Simulation summary

- Hf-Cr-Al compound Hf2CrAl3 (P6_3/mmc): r2SCAN CIELAB lightness L* 78, CIELAB red-green coordinate a* 2, CIELAB b* (+ yellow, − blue) 4, C* (CIELAB color) 4
- Sr-Ag-Al compound Sr3Ag3Al (C2/m): r2SCAN density of electronic states at ε_F 0.63 per eV per atom
- Co-Ni-Pt compound Co4NiPt4 (I4/mmm): r2SCAN modulus of the Co atomic spin moment with SO coupling 2.13 μ_B, modulus of the Ni atomic spin moment with SO coupling 0.87 μ_B, modulus of the Pt atomic spin moment with SO coupling 0.37 μ_B, total m_s (with SOC) 10.23 μB per formula unit
- YPd2CuAl4 (R-3m): r2SCAN ε″ (interband, 3 eV) 9.8, ε″ (interband, 5 eV) 7.0
- Y-Sc-Ag compound YScAg6 (C2/m): r2SCAN ε″ (interband, 3 eV) 9.7, ε″ (interband, 5 eV) 7.2
- NdOI (P4/nmm): r²SCAN+rVV10 shifted to the HSE06 gap (remark: 4f levels left out) photon energy at which the direct absorption coefficient reaches 1 μm⁻¹ 5.22 eV, calculated onset–gap separation (E_onset − E_gap) 0.55 eV, photon energy at which the direct absorption coefficient reaches 10 μm⁻¹ 5.28 eV, direct absorption coefficient at 589 nm 0.00 per μm, theoretical maximum power conversion efficiency of a 0.5 μm thick solar cell from direct absorption 0.0 %
- Ba-Ag-Zn compound Ba8Ag2Zn (C2/m): r2SCAN magnetisation μ_0M 0.016 T, degree of spin polarisation at the Fermi energy 19 %
- Sr-Mg-Ir compound SrMgIr (Pnma): r2SCAN R(450 nm) 51 %, R(550 nm) 50 %, R(633 nm) 51 %, R(650 nm) 51 %
- Zr-Co-Au compound Zr6CoAu2 (P-62m): r2SCAN worst-axis ρ_0λ 21.1 ×10⁻¹⁶ Ω m²
- rubidium cadmium tin chloride Rb2CdSnCl6 (R-3): r²SCAN+rVV10 shifted to the HSE06 gap static refractive index n(0) 1.89, high-frequency relative permittivity 3.56, refractive index at 589 nm 1.97, long-wavelength birefringence 0.031, Δn at 589 nm 0.034, Abbe no. 13
- La-Ru-Rh-Ir compound La6RuRhIr2 (R3): r2SCAN La 5d partial density of states at the Fermi level per eV per La atom 0.47, La 4f partial density of states at the Fermi level per eV per La atom 0.049, Ru 4d partial density of states at the Fermi level per eV per Ru atom 0.25, Rh 4d partial density of states at the Fermi level per eV per Rh atom 0.15, Ir 5d partial density of states at the Fermi level per eV per Ir atom 0.13
- Ti-Pd-Zn compound Ti2PdZn5 (I4/mmm): r2SCAN ⟨V_Bader⟩(Ti) 12.2 Å^3, ⟨V_Bader⟩(Pd) 17.9 Å^3, ⟨V_Bader⟩(Zn) 14.9 Å^3
- CoPdZn2 (P4/mmm): r2SCAN V_zz(Co) -0.95 ×10²¹ V/m², (V_xx − V_yy)/V_zz at the Co site 0.00, Co NQCC (absolute value) 9.62 MHz, highest Co NQR frequency 2.06 MHz, V_zz(Pd) 4.05 ×10²¹ V/m², (V_xx − V_yy)/V_zz at the Pd site 0.00
- ordered Hf0.25Ti0.75 (P6_3/mmc): r2SCAN ⟨V_Bader⟩(Hf) 25.1 Å^3, ⟨V_Bader⟩(Ti) 16.3 Å^3
- CaReO4I (C2/m): r²SCAN+rVV10 ΔE_hull 13 meV atom⁻¹, cohesive energy per atom 5.38 eV per atom, ρ 4.06 g/cc, formation energy with SOC -2.068 eV per atom
- Sc4As3Te (Cmmm): r2SCAN ħω_p 3.59 eV, Fermi-surface rms average of v_F 6.35 ×10⁵ m/s, product of electrical resistivity ρ and carrier mean free path λ 24.4 ×10⁻¹⁶ Ω m², smallest intraband plasma frequency 3.43 eV, ħω_p (max) 3.78 eV, product of resistivity and electron mean free path along the most favourable axis 22.5 ×10⁻¹⁶ Ω m²
- Sc-Pd-Au compound Sc2PdAu (P4/mmm): r2SCAN (remark: metallic, and in good metals electrons carry most of the heat) electronic heat conductivity λ_e at room temperature by the Wiedemann–Franz–Lorenz law 31 W/mK, B/G 3.16, compressional wave velocity 4.40 km s⁻¹, sound velocity v_T (shear mode) 2.07 km s⁻¹, mean acoustic wave velocity 2.33 km s⁻¹, Debye temperature T_D 262 K, theoretical minimum κ_L 0.68 W/mK
- copper palladium telluride CuPdTe4 (P2/m): r²SCAN+rVV10 E_form -0.12 eV per atom
- Sr4CrRe2O12 (R-3m): r²SCAN+U net magnetic moment μ 0.11 μ_B/atom
- rubidium manganese neptunium sulfide RbMnNpS4 (P2_1/m): r²SCAN+rVV10 density of electronic states at ε_F 0.13 per eV per atom
- VO(AsO4) (vanadyl arsenate) (Cc): r2SCAN B/G 1.42, compressional wave velocity 5.11 km s⁻¹, sound velocity v_T (shear mode) 3.08 km s⁻¹, mean acoustic wave velocity 3.40 km s⁻¹, Debye temperature T_D 437 K, theoretical minimum κ_L 1.2 W/mK
- calcium indium molybdenum oxide Ca2InMoO6 (C2/m): HSE06 calculated E_gap 1.65 eV
- La-Pt-Ga compound LaPtGa (P6_3/mmc): r2SCAN ε″ (interband, 0.5 eV) 74, ε″ (interband, 0.75 eV) 44, ε″ (interband, 1 eV) 34, ε″ (interband, 1.25 eV) 23, ε″ (interband, 1.5 eV) 16, ε″ (interband, 2 eV) 7.8
- Mg-Pd-Pt compound Mg5PdPt6 (Immm): r2SCAN CIELAB lightness L* 81, CIELAB red-green coordinate a* 1, CIELAB b* (+ yellow, − blue) 2, C* (CIELAB color) 2
- Na4Sr3As4 (Immm): r²SCAN+rVV10 E(VB) − E(VB−1) 0.22 eV
- BaMn(SeO4)2 (R-3): r²SCAN+U m_h* (ab plane) 5.4 mₑ, c-axis hole mass m_h,c 23 mₑ
- CuOsO4 (P2/c): r2SCAN modulus of the Cu atomic spin moment with SO coupling 0.27 μ_B, modulus of the Os atomic spin moment with SO coupling 0.46 μ_B, total m_s (with SOC) 0.78 μB per formula unit
- Y-Mg-Zn compound YMg3Zn (P2_1/m): r2SCAN Y 4d partial density of states at the Fermi level per eV per Y atom 1.46, Zn 3d partial density of states at the Fermi level per eV per Zn atom 0.007
- Ti6V2Mo (P-1): r2SCAN volume per atom 16.3 Å³ per atom
- Hf-Zr-Cu compound Hf2Zr3Cu3 (Immm): r2SCAN total m_s (with SOC) 1.73 μB per formula unit
- PbV2O6 (lead(II) metavanadate) (Pnma): r2SCAN electron effective mass along b 3.4 mₑ, a-axis electron effective mass 7.5 mₑ
- scandium copper silicide ScCuSi2 (Cmcm): r2SCAN R(450 nm) 54 %, R(550 nm) 56 %, R(633 nm) 56 %, R(650 nm) 57 %